- carborundum (No. 186), (3,1) single Shockley-type stacking fault on (0001), polytype 4H, Zhdanov numbers along the outward normal of the Si face, compressed by 3% along the plane normal, with the work term for that constant stress: PBEsol on r2SCAN geometries (remark: not checked against measurements) planar fault energy 21.0 mJ/m²